KSrHgAs [F-43m] by WC → E_form -0.60 eV/atom